{"formula": "In3GaAl2Sb6", "sg": "P2", "case": "Si substituting for Al, 1 in 4", "xc": "MACE-MPA-0 (machine-learned potential)", "substitution energy [eV]": 1.04}
{"formula": "MnSb2S4", "sg": "P-1", "case": "nitrogen at the sulfur position (site 2 of 4), 1-in-16 replacement", "xc": "HSE", "remark": "not the ground state; doubtful: it includes the strain energy of another functional's geometry", "substitution energy [eV]": 2.55}
{"formula": "W3MoS2Te6", "sg": "Pmm2", "case": "antimony at the tungsten position (site 3 of 3), 1-in-6 replacement", "xc": "PET-MAD-S 1.6 (machine-learned potential)", "remark": "doubtful: it includes the strain energy of another functional's geometry", "substitution energy [eV]": 2.29}
{"formula": "RuRhCo", "sg": "P3m1", "case": "manganese at the rhodium position, 1-in-9 replacement", "xc": "PET-OMat-S (machine-learned potential)", "substitution energy [eV]": -0.15}